First-principles data

| Crystal | Symmetry | Method | Reflectance (450 nm) [%] | Reflectance (550 nm) [%] | Reflectance (633 nm) [%] | Reflectance (650 nm) [%] |
|---|---|---|---|---|---|---|
| tetragonal Pt6AuAl intermetallic | P4/mmm, tetragonal | r2SCAN meta-GGA | 61 | 65 | 66 | 66 |